DFT (r2SCAN) run on orthorhombic Sr₂PtGe₃ (Pmm2, no. 25) finished: reflectance (450 nm) = 46 %, reflectance (550 nm) = 44 %, reflectance (633 nm) = 45 %, reflectance (650 nm) = 45 %
DFT (r2SCAN) run on hexagonal YV₂B₆ (P6/mmm, no. 191) finished: reflectance (450 nm) = 48 %, reflectance (550 nm) = 50 %, reflectance (633 nm) = 51 %, reflectance (650 nm) = 51 %
DFT (r2SCAN) run on Nb4MoRh5 (Pmmm) finished: reflectance (450 nm) = 64 %, reflectance (550 nm) = 64 %, reflectance (633 nm) = 62 %, reflectance (650 nm) = 62 %
DFT (r2SCAN) run on Ag4In2Ga (P3m1) finished: reflectance (450 nm) = 78 %, reflectance (550 nm) = 76 %, reflectance (633 nm) = 78 %, reflectance (650 nm) = 78 %